First-principles data

1. Co2Hf2Na5O24TlV6 [#15]: r2SCAN bulk modulus 79 GPa
2. FeBeSi [I4mm]: r2SCAN bulk modulus 217 GPa